Simulation summary

1. ordered In0.75Al0.25As (P-43m), interstitial Zn, an ordered alloy, in the growth that favours it most, with chemical potentials relative to the elements of 0 eV for Zn: r2SCAN+rVV10 with HSE06 band edges (remark: a lower state may be missing; not checked against measurements) formation energy with Fermi level at valence band top (charge +2) 0.03 eV, formation energy with Fermi level in mid gap 1.06 eV